{"formula": "am-InGaZnO4", "case": "O atom (bonded to 2 In, 1 Ga and 1 Zn at 1.90 to 2.24 Å), quenched, defect-free, sample ID 5", "xc": "HSE06 on r²SCAN geometries", "remark": "such values missed their lab check; a learned potential made the glass; the sign means little, as η is near 1", "nuclear quadrupole coupling constant C_Q of ¹⁷O [MHz]": -1.75}